Calculated properties

- Cu$_2$ZnO$_4$ (space group I4$_1$/amd): r2SCAN shifted to the HSE06 gap refractive index at 589 nm (E ⊥ c) 2.98, refractive index n$_c$ at 589 nm 2.17
- C$_{26}$H$_{38}$CuN$_4$O$_8$ (space group P1): r2SCAN+rVV10 shifted to the HSE06 gap index of refraction at 589 nm along a principal axis tilted 29° from b 1.58, index of refraction at 589 nm along a principal axis tilted 25° from a 1.59, refractive index (589 nm, 21° from c) 1.63
- BaPb(SO$_4$)$_2$ (space group Pmc2$_1$): r2SCAN shifted to the HSE06 gap a-axis refractive index at 589 nm 1.79, index of refraction for b-polarized light (589 nm) 1.80, refractive index n$_c$ at 589 nm 1.81
- Cs$_3$PO$_3$F$_2$ (space group Fmm2): r2SCAN shifted to the HSE06 gap a-axis refractive index at 589 nm 1.59, index of refraction for b-polarized light (589 nm) 1.59, refractive index n$_c$ at 589 nm 1.58
- BaAs2 (space group P21/c): r2SCAN+rVV10 shifted to the HSE06 gap refractive index n for 589 nm light polarised nearly normal to the b–c plane 3.32, index of refraction for b-polarized light (589 nm) 3.94, refractive index (589 nm, 6° from c) 4.03
- SrThNb$_2$O$_8$ (space group I-4): r2SCAN shifted to the HSE06 gap refractive index at 589 nm (E ⊥ c) 2.11, refractive index n$_c$ at 589 nm 2.04
- K$_2$SnF$_6$ (potassium hexafluorostannate(IV)) (space group P-3m1): r2SCAN shifted to the HSE06 gap refractive index at 589 nm (E ⊥ c) 1.45, refractive index n$_c$ at 589 nm 1.43
- Ba$_2$MgUS$_6$ (space group P2$_1$/c): r2SCAN shifted to the HSE06 gap+SOC refractive index (589 nm, 12° from c) 2.86, index of refraction for b-polarized light (589 nm) 2.88, index of refraction at 589 nm along a principal axis tilted 23° from a 2.94
- Ba$_2$CePoO$_6$ (space group R-3): r2SCAN shifted to the HSE06 gap+SOC refractive index at 589 nm (E ⊥ c) 2.40, refractive index n$_c$ at 589 nm 2.37
- SrBiO$_3$ (space group C2/m): r2SCAN shifted to the HSE06 gap refractive index (589 nm, 50° from c) 4.06, index of refraction for b-polarized light (589 nm) 4.95, index of refraction at 589 nm along a principal axis tilted 15° from a 5.00
- La(SO$_4$)Br (space group C2/m): r2SCAN shifted to the HSE06 gap index of refraction for b-polarized light (589 nm) 1.71, refractive index (589 nm, 5° from c) 1.80, refractive index n for 589 nm light polarised nearly normal to the b–c plane 1.84
- tetragonal cuprous iodide: r2SCAN+rVV10 shifted to the HSE06 gap refractive index at 589 nm (E ⊥ c) 2.42, refractive index n$_c$ at 589 nm 2.45; vs measured: CuI (F-43m): refractive index = 2.346 (at 589 nm, 298 K)
- TlSnBr$_2$F (space group P2$_1$/m): r2SCAN+rVV10 shifted to the HSE06 gap refractive index (589 nm, 29° from c) 2.16, index of refraction at 589 nm along a principal axis tilted 11° from a 2.43, index of refraction for b-polarized light (589 nm) 2.55
- Bi$_6$CrO$_{12}$ (space group R-3): r2SCAN shifted to the HSE06 gap refractive index at 589 nm (E ⊥ c) 1.14, refractive index n$_c$ at 589 nm 3.30
- AgAlS$_2$ (silver aluminum disulfide) (space group Pna2$_1$): r2SCAN shifted to the HSE06 gap a-axis refractive index at 589 nm 2.32, index of refraction for b-polarized light (589 nm) 2.36, refractive index n$_c$ at 589 nm 2.37; vs measured: AgAlS2 (chalcopyrite, I-42d): refractive index = 2.3
- Tl$_5$BiF$_8$ (space group R-3m): r2SCAN shifted to the HSE06 gap+SOC refractive index at 589 nm (E ⊥ c) 1.87, refractive index n$_c$ at 589 nm 1.88